## H-elimination step cyclo[CCCH2CH2CCHCH2CH]* → cyclo[CCCH2CH2CCCH2CH]* + H* on an Ru(0001) slab
optB88-vdW//rev-vdW-DF2 results
remark: not checked against measurements
ΔrE for separately adsorbed species: -0.32 eV

## elementary step CH2C(O)CHNC* + * → CH2C(CH)O* + CN* on Cu(111)
RPBE//rev-vdW-DF2 results
remark: not checked against measurements
ΔrE for separately adsorbed species: 0.28 eV

## the reaction CH2CNC* → CH2C* + CN* on Co/Si-terminated CoSi(100)
RPBE//rev-vdW-DF2 results
remark: not checked against measurements
ΔrE for separately adsorbed species: 0.40 eV

## the reaction SiBr2Cl* → SiBrCl* + Br* on Si-terminated tetragonal WSi2(112)
RPBE//rev-vdW-DF2 results
remark: not checked against measurements
ΔrE for separately adsorbed species: -0.29 eV